r2SCAN meta-GGA predicts that a neutral V$_\text{N}$ center (site 2 of 3) in Mg$_{3}$MoN$_{4}$ (C2/m) (48 atoms/cell) has a total magnetization of the cell of 1 μ_B.